Calculated properties

Within r²SCAN+rVV10, one palladium atom adsorbed on a 1T-phase HfS2 monolayer is found to have a closest S separation at the diffusion saddle point (lowest-barrier hop) of 2.29 angstrom, a zTS − z_top(clean) for the lowest-barrier hop of 1.11 angstrom, a Bader charge in the transition state (TS) of the easiest hop of 0.08 e and an abs(μ_spin) on the adatom (Hirshfeld, easiest-hop saddle) of 0.00 μ_B.